DFT results

With r2SCAN, we obtain for a silicon–silicon defect pair (Si$_\text{Al}$–Si$_\text{Al}$) in aluminium nitride (AlN) (charge 0) a Bader charge of N (one atom 1.4 Å from the defect's centre) of -2.30 e, a Bader charge of N (one atom 2.0 Å from the defect's centre) of -2.38 e, a Bader charge of N (mean over 2 atoms 2.1 Å from the defect's centre) of -2.38 e, a Bader charge of Al (mean over 2 atoms 2.9 Å from the defect's centre) of 2.40 e, a Bader charge of N (one atom 3.0 Å from the defect's centre) of -2.39 e and a Bader charge of N (mean over 2 atoms 3.2 Å from the defect's centre) of -2.38 e.